Calculated properties

Within HISS, a Ge dangling bond (backed by two Si and one Ge) with added H near the interface of SiO2 on relaxed Si0.25Ge0.75(001) (d_int = 1.4 Å (in Si₀.₂₅Ge₀.₇₅, from interface #1)) (remark: one site in one model; shallow levels aren't counted; a lower structure may be missing) is found to have a charge state stable throughout the band gap of Si₀.₂₅Ge₀.₇₅ of 0.00 e.